- Hf-Zr-Cu compound HfZrCu2 in P4mm, cell parameters taken from HfZrAg2: vdW-DF3-opt2 density of states within about 0.2 eV of the Fermi level 0.643 states/eV per atom, mean Fermi velocity 4.129 10⁵ m/s
- Mg-Co-Ga compound MgCoGa in I4mm, cell parameters taken from MgRuGa: PBEsol+SOC density of states within about 0.2 eV of the Fermi level 0.585 states/eV per atom, largest spin moment on one atom 0.698 μB, largest orbital moment on one atom, in size 0.043 μB
- YPtNi in Imma: r2SCAN+rVV10 (remark: doubtful: the average over energy may be far from the value at the Fermi level itself, and can even change the other way) density of states within about 0.2 eV of the Fermi level 0.494 states/eV per atom
- SbO2At in Cmcm, -1% (001) biaxial strain: r2SCAN+D3(BJ) (remark: doubtful) density of states within about 0.2 eV of the Fermi level 0.282 states/eV per atom
- In2Sb2SeSTe4 in P2/m: LDA (VWN) density of states within about 0.2 eV of the Fermi level 0.376 states/eV per atom
- Nb-Pd compound Nb8Pd in I4/mmm: BLYP density of states within about 0.2 eV of the Fermi level 0.922 states/eV per atom
- CaCd3 in Pm-3m, on the lattice of CaIn3: HSE06 hybrid DFT density of states within about 0.2 eV of the Fermi level 0.483 states/eV per atom, mean Fermi velocity 9.058 10⁵ m/s
- Sr-Mg-Zn compound Sr2MgZn in P4/mmm, +3.38% shear deformation between [100] and [001]: DFT-LDA density of states within about 0.2 eV of the Fermi level 0.766 states/eV per atom, mean Fermi velocity 4.138 10⁵ m/s
- Cu-Ir compound CuIr2 in P-3m1: r2SCAN+rVV10 density of states within about 0.2 eV of the Fermi level 0.685 states/eV per atom, mean Fermi velocity 5.932 10⁵ m/s
- Ba-Pd-Ag-Cd compound BaPdAgCd in R3m, cell parameters taken from BaPdAgIn: GGA-PBEsol density of states within about 0.2 eV of the Fermi level 0.460 states/eV per atom, mean Fermi velocity 5.836 10⁵ m/s, Drude plasma energy (mean over directions) 4.590 eV, Drude plasma energy (in the basal plane) 5.173 eV, Drude plasma energy (along c) 3.112 eV, resistivity times mean free path, ρλ (mean over directions) 16.98 10⁻¹⁶ Ω m²
- Sr-Mg-In-Sn compound SrMg2InSn in I4mm, +3.6% shear deformation between [110] and [001]: optB88-vdW density of states within about 0.2 eV of the Fermi level 0.267 states/eV per atom, energy relative to the unstrained cell 3.242 meV/atom, shear stress 1.008 GPa
- InGa2AsSb2 in P3m1, -2.4% biaxial strain in the (0001) plane: v2-sregTM density of states within about 0.2 eV of the Fermi level 0.066 states/eV per atom
- vanadium nickel silicide (VNi2Si2) in I4/mmm: r2SCAN meta-GGA density of states within about 0.2 eV of the Fermi level 0.315 states/eV per atom, spin polarisation near the Fermi level -55.33 %, largest spin moment on one atom 1.089 μB
- Ga3PSb2 in P3m1: PBEsol+SOC density of states within about 0.2 eV of the Fermi level 0.041 states/eV per atom
- TaRuNiZn in F-43m: LAK density of states within about 0.2 eV of the Fermi level 0.719 states/eV per atom, mean Fermi velocity 3.524 10⁵ m/s
- manganese iron silicide (Mn2FeSi) in Pmmm: GGA-PBEsol (remark: doubtful) density of states within about 0.2 eV of the Fermi level 0.821 states/eV per atom, mean Fermi velocity 1.772 10⁵ m/s, spin polarisation near the Fermi level 76.17 %, shear modulus (Hill average) 128.4 GPa, Young's modulus (Hill average) 326.4 GPa, largest spin moment on one atom 2.238 μB
- MgSn2HgS4 in P2/m: GGA-PBEsol density of states within about 0.2 eV of the Fermi level 0.200 states/eV per atom, shear modulus (Hill average) 19.71 GPa, Young's modulus (Hill average) 53.97 GPa, Poisson's ratio (Hill average) 0.369, longitudinal speed of sound in a polycrystal 4.073 km/s, transverse speed of sound in a polycrystal 1.854 km/s
- copper germanide (Cu5Ge) in R32, +0.8% (0001) biaxial strain: WC density of states within about 0.2 eV of the Fermi level 0.290 states/eV per atom
- molybdenum tin oxide (Mo6Sn2O) in Fm-3m: r2SCAN+rVV10 density of states within about 0.2 eV of the Fermi level 0.898 states/eV per atom
- calcium aluminum carbide (Ca6Al2C) in C2/m: HSE06 hybrid DFT density of states within about 0.2 eV of the Fermi level 0.885 states/eV per atom
- Cu-Ga-Sn compound CuGaSn in F-43m, cell parameters taken from NiGaSn: N12 density of states within about 0.2 eV of the Fermi level 0.324 states/eV per atom, mean Fermi velocity 11.69 10⁵ m/s
- columbium in Fddd, +0.75% (010) biaxial strain: GGA-PBEsol density of states within about 0.2 eV of the Fermi level 1.108 states/eV per atom, mean Fermi velocity 5.569 10⁵ m/s, energy relative to the unstrained cell 0.999 meV/atom, mean in-plane stress, positive in tension 1.362 GPa
- nickel monotelluride in R-3m, +2% axial strain in the [1-100] direction: HSE12s+SOC density of states within about 0.2 eV of the Fermi level 0.534 states/eV per atom, mean Fermi velocity 6.398 10⁵ m/s
- Ga5PSb4 in R3m: DFT-LDA density of states within about 0.2 eV of the Fermi level 0.036 states/eV per atom
- strontium tin phosphide (SrSnP) in P4/nmm: GGA-PBEsol density of states within about 0.2 eV of the Fermi level 0.267 states/eV per atom, Drude plasma energy (mean over directions) 4.116 eV, Drude plasma energy (in the basal plane) 4.836 eV, Drude plasma energy (along c) 2.012 eV, resistivity times mean free path, ρλ (mean over directions) 26.06 10⁻¹⁶ Ω m², resistivity times mean free path, ρλ (in the basal plane) 19.76 10⁻¹⁶ Ω m²
- Hf-W-Pd compound Hf2WPd in P4/mmm, +3% axial strain in the [110] direction: HSE06 hybrid DFT density of states within about 0.2 eV of the Fermi level 0.557 states/eV per atom, mean Fermi velocity 5.174 10⁵ m/s, energy relative to the unstrained cell 9.398 meV/atom, uniaxial stress, positive in tension 5.765 GPa
- ScAg5Si in P4/mmm, on the lattice of ScPt5Si: HSE06 hybrid DFT density of states within about 0.2 eV of the Fermi level 0.391 states/eV per atom
- Ti3Ir2NiAl3 in P-62m, +4.5% biaxial strain in the (0001) plane: optB88-vdW density of states within about 0.2 eV of the Fermi level 0.627 states/eV per atom, energy relative to the unstrained cell 53.37 meV/atom, mean in-plane stress, positive in tension 11.42 GPa
- Zn3SnS2Se2 in Cmmm: HSE06 hybrid DFT density of states within about 0.2 eV of the Fermi level 0.119 states/eV per atom
- Sr-La-Zn-Ga compound SrLaZn2Ga2 in P-3m1: DFT-LDA density of states within about 0.2 eV of the Fermi level 0.439 states/eV per atom
- VIr2Rh in P4/mmm, +1% biaxial strain in the (110) plane: r2SCAN meta-GGA density of states within about 0.2 eV of the Fermi level 0.493 states/eV per atom, mean Fermi velocity 5.187 10⁵ m/s, energy relative to the unstrained cell 5.987 meV/atom, mean in-plane stress, positive in tension 6.833 GPa
- La-Ru compound LaRu in Pm-3m: HSE06 hybrid DFT density of states within about 0.2 eV of the Fermi level 0.535 states/eV per atom, shear modulus (Hill average) 32.71 GPa, Young's modulus (Hill average) 88.33 GPa, elastic constant C11 165.5 GPa, elastic constant C12 64.50 GPa, elastic constant C44 24.29 GPa